DFT results

Q: What does r²SCAN give for a (001)-oriented GdSF surface (P4/nmm)?
A: The ionization energy is 6.9 eV.

Q: What does r2SCAN+rVV10 give for a (010)-oriented CaZnSe₂ surface (Pmn2₁)?
A: The ionization energy is 4.0 eV.

Q: What does r²SCAN give for a (0001)-oriented La₃BiO₆ surface (R-3)?
A: The ionization energy is 4.0 eV.

Q: What does r²SCAN give for a (0001)-oriented Na₂SrO₂ surface (P-3m1)?
A: The ionization energy is 2.7 eV.

Q: What does r²SCAN give for a (01-12)-oriented In₃CrF₆ surface (R-3)?
A: The ionization energy is 4.9 eV.

Q: What does r2SCAN+rVV10 give for the (100) surface of Sb2TeSe2 (C2/m)?
A: The ionization energy is 5.1 eV.

Q: What does r²SCAN give for the (111) surface of Cs2SnBr6 (Fm-3m)?
A: The ionization energy is 6.6 eV.

Q: What does r²SCAN give for a (0001)-oriented Ba₂Mg(BO₃)₂ surface (R-3m)?
A: The ionization energy is 3.6 eV.

Q: What does r2SCAN+U+rVV10 give for a (10-10)-oriented Ni₂Mn₃O₈ surface (P6₃mc)?
A: The ionization energy is 6.7 eV.

Task: estimate the r²SCAN result for a (110)-oriented RbInTe₂ surface (I4/mcm).
Answer: ionization energy 3.4 eV

Task: estimate the r²SCAN result for a (001)-oriented Sr₄Cu₃Mn₂O₄Se₄ surface (Ibam).
Answer: ionization energy 5.1 eV

Task: estimate the r²SCAN result for a (111)-oriented double perovskite Gd₂ZnTiO₆ surface.
Answer: ionization energy 6.3 eV

Task: estimate the r²SCAN result for the (001) surface of AgGa5S8 (P-42m).
Answer: ionization energy 5.5 eV

Task: estimate the r²SCAN result for the (0001) surface of Na2SO3 (P-3).
Answer: ionization energy 4.5 eV

Task: estimate the r2SCAN+U result for a (101)-oriented Sr₃Ga₂P₄ surface (C2/c).
Answer: ionization energy 3.9 eV

Task: estimate the r²SCAN result for a (010)-oriented IrAsS surface (Pca2₁).
Answer: ionization energy 5.6 eV

Q: What does r2SCAN+rVV10 give for the (100) facet of cryolite (Na₃AlF₆)?
A: The ionization energy is 7.2 eV.

Q: What does r2SCAN+rVV10 give for the (001) surface of Ba3TaAs3O (Pnma)?
A: The ionization energy is 3.4 eV.

Q: What does r²SCAN give for a (011)-oriented TlICl₄ surface (Fddd)?
A: The ionization energy is 7.0 eV.

Q: What does r²SCAN give for a (110)-oriented BaZnGeSe₄ surface (Ama2)?
A: The ionization energy is 5.8 eV.

Task: estimate the r²SCAN result for a (010)-oriented MgCdZn₂S₄ surface (Pc).
Answer: ionization energy 6.4 eV

Task: estimate the r2SCAN+rVV10 result for a (001)-oriented CrSI surface (Pmmn).
Answer: ionization energy 5.9 eV

Q: What does r²SCAN give for a (0001)-oriented SnSb₂Te₄ surface (R-3m)?
A: The ionization energy is 5.1 eV.

Q: What does r2SCAN+rVV10 give for a (101)-oriented Sr₂ZnGe₂O₇ surface (P-42₁m)?
A: The ionization energy is 5.8 eV.

Q: What does r2SCAN+rVV10 give for a (010)-oriented ZrGeTe₄ surface (Cmc2₁)?
A: The ionization energy is 4.9 eV.

Task: estimate the r²SCAN result for a (0001)-oriented BaSb₂O₆ surface (P-31m).
Answer: ionization energy 4.7 eV

Q: What does r2SCAN+rVV10 give for the (010) surface of ZnBe2Te3 (Cc)?
A: The ionization energy is 5.4 eV.

Q: What does r²SCAN give for a (001)-oriented Y₂MnFeO₆ surface (P2₁/c)?
A: The ionization energy is 4.7 eV.

Task: estimate the r²SCAN result for the (001) surface of Li6Si2O7 (P-421m).
Answer: ionization energy 6.3 eV

Q: What does r²SCAN give for a (112)-oriented ordered Mg₀.₅Cd₀.₅Se surface (P-4m2)?
A: The ionization energy is 6.3 eV.

Task: estimate the r2SCAN+rVV10 result for a (110)-oriented Ga₂BiSb surface (I-42d).
Answer: ionization energy 4.4 eV

Q: What does r2SCAN+rVV10 give for a (110)-oriented Bi₃Se₂S₂ surface (C2/m)?
A: The ionization energy is 4.8 eV.